Crystal  Functional  Remark  Result
I4mm Pb2ZrTiO6(100) [perovskite (110)] on Fd-3m Si(100)  r²SCAN+rVV10 with HSE06 band edges  -  valence offset (film less substrate) -2.21 eV
SrZnF4(112) on YNbO4(010)  r²SCAN+rVV10 with HSE06 band edges  -  valence offset (film less substrate) -1.34 eV; conduction offset (film less substrate) 1.14 eV
Nd2O3(01-11) on trigonal La2O3(01-11)  r²SCAN+rVV10 with HSE06 band edges  4f levels left out  valence offset (film less substrate) -0.0362 eV; conduction offset (film less substrate) -0.0377 eV
CaSb2O6(10-11) on MgB9N(10-11)  r²SCAN+rVV10 with HSE06 band edges  -  valence offset (film less substrate) -2.98 eV; conduction offset (film less substrate) -0.534 eV
Zr3GeO8(001) on monoclinic BiVO4(010)  r²SCAN+rVV10 with HSE06 band edges  -  valence offset (film less substrate) -0.911 eV; conduction offset (film less substrate) 1.67 eV
rhombohedral Al2O3(01-12) on PbTe(110), coincidence cell 3  r²SCAN+rVV10 with HSE06 band edges  -  valence offset (film less substrate) -3.11 eV; conduction offset (film less substrate) 4.70 eV
ZnPdF6(0001) on AlF3(0001)  r²SCAN+rVV10 with HSE06 band edges  -  valence offset (film less substrate) 0.498 eV; conduction offset (film less substrate) -6.35 eV
CaCrO4(100) on Pd3P2S8(0001)  r²SCAN+rVV10 with HSE06 band edges  -  valence offset (film less substrate) -1.23 eV; conduction offset (film less substrate) -0.190 eV
SrHCl(001) on Ge(100)  r²SCAN+rVV10 with HSE06 band edges  -  valence offset (film less substrate) -1.79 eV; conduction offset (film less substrate) 2.58 eV
KLaS2(0001) on RbSmS2(0001), coincidence cell 2  r²SCAN+rVV10 with HSE06 band edges  4f levels left out  valence offset (film less substrate) -0.210 eV; conduction offset (film less substrate) 0.146 eV
hexagonal BN(0001) on cubic GaN(110)  r²SCAN+rVV10 with HSE06 band edges  -  valence offset (film less substrate) -0.0668 eV; conduction offset (film less substrate) 2.45 eV
ZnTe(110) on rhombohedral LaAlO3(11-20)  r²SCAN+rVV10 with HSE06 band edges  -  valence offset (film less substrate) 3.06 eV; conduction offset (film less substrate) -0.147 eV
hexagonal GaN(10-10) on MgCN2(01-12), coincidence cell 2  r²SCAN+rVV10 with HSE06 band edges  -  valence offset (film less substrate) 0.390 eV; conduction offset (film less substrate) -1.44 eV
AgCl(110) on Dy2O3(110)  r²SCAN+rVV10 with HSE06 band edges  4f levels left out  valence offset (film less substrate) 1.37 eV; conduction offset (film less substrate) -1.76 eV
BaF2(110) on AlNbO4(110)  r²SCAN+rVV10 with HSE06 band edges  -  valence offset (film less substrate) -2.38 eV; conduction offset (film less substrate) 1.34 eV
P63/mmc GaS(0001) on P-3m1 BaMg2Sb2(0001)  r²SCAN+rVV10 with HSE06 band edges  -  valence offset (film less substrate) -2.06 eV; conduction offset (film less substrate) -0.949 eV